Simulation summary

compound & case & theory & remark & Fermi contact hyperfine coupling a$_{iso}$ of ¹⁷O [MHz] & anisotropic ¹⁷O hyperfine coupling constant b (A∥ = a + 2b) [MHz] & ¹⁷O NQCC [MHz] & spin-up minus spin-down electron count in the atom's Voronoi cell [electrons] \\
\hline
ferroelectric orthorhombic hafnium dioxide & complex of a silicon substitutional on hafnium and a hydrogen interstitial (Si$_\text{Hf}$–H$_\text{i}$), charge 0, spin 1/2, about C1 symmetry, nucleus: O with 1 H at 1.00 Å and 3 Hf at 2.16 to 2.26 Å, 2.8 Å from the atom with the most spin & PBEsol on HSE06 geometries & this charge is never the stable one; the electron may be partly the host's own & -60.8 & -14.3 & -4.99 & 0.081 \\